Computed values

With PBE0@PBE, we obtain for CO6SiSn in P2 a computed band gap of 5.1 eV.
Calculations on O6SnSr2Zr in I4/m (biaxially strained by +2% in the (110) plane) with PBE yield a computed band gap of 3.3 eV.
With PBE, we obtain for Al2SeS in Pmn21 (-1% uniaxial strain along [001]) a computed band gap of 1.7 eV.
Calculations on C6Si5V in P3m1 with RPBE yield a computed band gap of 0.0 eV.
With PBE, we obtain for CLi6O in P-6m2 a computed band gap of 0.0 eV.
With LDA, we obtain for CoPt3Si4 in Pm (biaxially strained by +1.5% in the (001) plane) a computed band gap of 0.0 eV.
Calculations on GaP (using the GaAs cell parameters) with PBE yield a computed band gap of 0.5 eV. In the lab, unstrained GaP (zincblende, F-43m) shows a band gap of 2.3 eV (300 K).
Calculations on Sc2O2Se in I4/mmm with HSE06 yield a computed band gap of 1.9 eV.